{"compound": "4H-SiC", "space_group": "P63mc, hexagonal", "system": "strontium incorporated on the silicon sublattice (Sr_Si), 4H polytype, quasi-cubic (k) Si site, charge -2", "method": "DFT-r2SCAN", "separation between the strontium atom and each of its 3 nearest carbon atoms [Å]": 2.32, "spring constant along the Sr–C axis for each of the 3 nearest C atoms [eV/Å²]": 10.1, "distance between Sr and its 4th closest C neighbour [Å]": 2.35, "Sr–C stretching force constant for the 4th nearest C atom [eV/Å²]": 9.4}